Calculated properties

## platinum boride (Pt$_2$B) [Fm$\bar{3}$m]
r2SCAN results
density: 17.18 g/cm³
mean distance to the nearest neighbour: 2.326 Å
lattice constant a: 5.372 Å
shortest distance from Pt to another atom: 2.326 Å

## yttrium indium gallium nitride (YInGa$_2$N$_4$) [P3m1]
r2SCAN results
formation energy: -0.63 eV per atom

## LuScB$_2$O$_6$ [R$\bar{3}$]
HSE06 results
lattice constant a: 4.835 Å
lattice constant c: 15.81 Å
density: 5.253 g/cm³
mean distance to the nearest neighbour: 1.537 Å
shortest distance from Sc to its first shell of neighbours: 2.121 Å
longest distance from Sc to its first shell of neighbours: 2.121 Å

## BeCdGe$_2$P$_4$ [I$\bar{4}$]
TASK results
theoretical smallest direct gap: 1.938 eV

## Mn$_2$Ge$_2$STe$_3$ [R3m]
optB88-vdW results
remark: not the ground state
spin polarisation near the Fermi level: -36.17 %
largest spin moment on one atom: 4.310 μB

## Ru2Ge3 [P-4c2], +1.5% biaxial strain in the (001) plane
rev-vdW-DF2 results
theoretical band gap: 0.28 eV
measured: unstrained Ru2Ge3 (tetragonal (high-temperature), P-4c2): band gap = 0.34 eV (high-temperature phase, from resistivity, resistivity vs temperature)

## Rh-Zn compound Rh$_5$Zn [P4/mmm]
PBEsol results
density of states within about 0.2 eV of the Fermi level: 1.223 states/eV per atom
shear modulus (Hill average): 134.2 GPa
Young's modulus (Hill average): 342.5 GPa
elastic constant C11: 470.6 GPa
elastic constant C12: 121.6 GPa
elastic constant C13: 192.7 GPa

## Hf-Ru-Al compound HfRu$_2$Al [R$\bar{3}$m]
PET-OMat-S (machine-learned potential) results
formation energy: -0.73 eV per atom